Calculated properties

* W2IrNiCu2Al2 in P-4m2, in the Ti2IrNiCu2Al2 lattice: DFT-PBEsol average DOS within approximately ±0.2 eV of the Fermi level 0.830 states/eV per atom